First-principles data

Compound  Case  Functional  Remark  Result
amorphous SiO2 with 4.1 Si-CH3 per nm²  etch step (*O)2Si(CH3)2 + HF(g) + H2O(g) → (*O)SiF(CH3)2 + *OH + H2O(g) (HF breaking the Si-O back bond, with H2O as the proton's relay), at the Si that starts bonded to O at 1.64, O at 1.65, C at 1.84 and C at 1.85 Å, whose 1.65 Å bond breaks, 1.45 nm² cell  r²SCAN+rVV10  one patch of a glass that a learned potential made; one site of one small amorphous model  position of the slab's highest filled level prior to reaction, with the vacuum level set to zero -7.25 eV; position of the slab's lowest empty level prior to reaction, with the vacuum level set to zero -1.11 eV; difference in outward supercell dipole between the transition state and the starting surface (TS minus surface) 0.01 e Å
amorphous Si3N4 with 4.3 NH2 and 4.3 NH per nm²  etch step (*N)SiF3 + HF(g) → *NH + SiF4(g) (HF breaking the last Si-N back bond, with a neighbouring group of the surface as the proton's relay; once the site has reacted with 2 HF; the site also has a dative bond to *NH2), at the Si that starts bonded to F at 1.61, F at 1.61, F at 1.63, N at 1.73 and N at 2.15 Å, whose 1.73 Å bond breaks, 1.16 nm² cell  r²SCAN+rVV10  one patch of a glass that a learned potential made; one site of one small amorphous model; the surface is metastable, as it has a lower form  position of the slab's highest filled level prior to reaction, with the vacuum level set to zero -4.94 eV; position of the slab's lowest empty level prior to reaction, with the vacuum level set to zero -0.98 eV
silicon (100) surface in the 2×1 reconstruction with one fluorine atom at each end of every dimer  etch step (*Si)2(*SiF)SiF + H2O(g) + H2O(g) → (*Si)2(*SiF)Si(OH) + HF(g) + H2O(g) (H2O replacing F, with a second H2O as the proton's relay), periodic slab with a lateral area of 1.18 nm²  r²SCAN+rVV10  its k-points omit Γ, so the gap may be too wide  position of the slab's highest filled level prior to reaction, with the vacuum level set to zero -6.77 eV; position of the slab's lowest empty level prior to reaction, with the vacuum level set to zero -5.34 eV; vacuum-referenced energy of the slab's highest occupied state after reaction and desorption of any volatile product -6.40 eV; position of the slab's lowest empty electronic level after the step and loss of any gaseous product (vacuum level set to zero) -4.98 eV
Ge(111) surface with each topmost Ge atom bonded to one H atom  etch step (*Ge)3GeH + HF(g) → (*Ge)2GeHF + *GeH (HF breaking the Ge-Ge back bond), periodic slab with a lateral area of 1.25 nm²  r²SCAN+rVV10  its k-points omit Γ, so the gap may be too wide  position of the slab's highest filled level prior to reaction, with the vacuum level set to zero -4.69 eV; position of the slab's lowest empty level prior to reaction, with the vacuum level set to zero -3.21 eV
non-crystalline HfO2 with 6.7 surface OH groups per square nanometer  inhibitor layer of butyltrihydroxysilane (bound by Si(nBu)(OH)3 + OH* → SiC4H11O3* + H2O), 1.19 nm² surface unit cell, packing density 0.8 molecules/nm²  r²SCAN+rVV10  one patch of a glass that a learned potential made; sensitive to the site; some protons have moved  vacuum-aligned highest occupied level of the slab -6.30 eV; lowest unoccupied state of the slab, referenced to vacuum -1.92 eV
Si0.5Ge0.5(100)-(2×1), with one H on each dimer atom  etch step (*Si)2(*SiH)Ge(OH) + H2O(g) + H2O(g) → (*Si)(*SiH)Ge(OH)2 + *SiH + H2O(g) (H2O breaking the Ge-Si back bond, with a second H2O as the proton's relay), at the Ge that starts bonded to O at 1.81, Si at 2.40, Si at 2.41 and Si at 2.46 Å, whose 2.41 Å bond breaks, 1.22 nm² cell  r²SCAN+rVV10  its k-points omit Γ, so the gap may be too wide; one random arrangement of the alloy  position of the slab's highest filled level prior to reaction, with the vacuum level set to zero -5.11 eV; position of the slab's lowest empty level prior to reaction, with the vacuum level set to zero -3.45 eV; vacuum-referenced energy of the slab's highest occupied state after reaction and desorption of any volatile product -5.10 eV